| compound | symmetry | case | method | remark | result |
|---|---|---|---|---|---|
| Ca2CdBi2 | Cmc21 | (100) surface, 7.1 Å film | LDA | - | electron affinity (EA) 4.0 eV |
| CdBa2P2 | Ibam, No. 72 | - | PBEsol | - | average electron effective mass 0.41 mₑ |
| Mn4YLaSi4 | P4/mmm, No. 123 | Mn_Si^× center (5-fold site), 30-atom simulation cell, with respect to the elemental phases | r2SCAN | doubtful | defect formation energy 2.1 eV |
| HgCd4S3Se2 | Cm, No. 8 | Zn_Cd center (next to 4 Se), 1/12 substitution | HSE06 | - | theoretical maximum bandgap in the neighbourhood of the Fermi energy 1.328 eV; theoretical energy gap between occupied and unoccupied states 1.328 eV |
| Ta3Ba2NaO9 | P-3m1, No. 164 | N_O center (4-fold site), 1/18 substitution | r2SCAN | - | substitutional energy 2.4 eV |
| Zn2HgCd3Te6 | Pm, No. 6 | Sb_Te center (next to 1 Cd and 3 Zn), 1/12 substitution | MACE-MPA-0 (machine-learned potential) | - | substitutional energy 1.1 eV |
| Al6CuAgNi2 | P3m1, No. 156 | - | MACE-MPA-0 (machine-learned potential) | - | lowest ω_opt(Γ) (< 0 if imaginary) 82.24 cm^-1 |
| CrGe2F6 | P-1 | neutral Cr vacancy, 36-atom cell | r²SCAN+rVV10 | - | net μ_spin per cell 10 Bohr magnetons; maximum site-projected spin moment 3.262 Bohr magnetons |
| MoTa (001) surface | Pmmm, No. 47 | film 11.4 angstroms in thickness | LDA | - | density of states within about 0.2 eV of the Fermi energy 0.767 states/eV per atom |
| CaZnOS | P63mc | (11-20) surface, 3.7 Å film | r²SCAN+D3(BJ)-ATM | doubtful: it includes the strain energy of another functional's geometry | surface formation energy 0.8 J/m2 |
| Cu3Au-type Pt3Ti | - | W_Ti center, 1/8 substitution | r2SCAN | doubtful | density of states within about 0.4 eV of the Fermi energy 0.864 states/eV per atom |
| La10Ge3As3 | P-62m, No. 189 | Si_Ge center, 1/6 substitution | r2SCAN | - | length of lattice vector a 9.086 Å; lattice parameter c 6.638 Å; ⟨d⟩ from the doped site to its 9 NNs 3.290 Å; volume change per atom -0.141 % |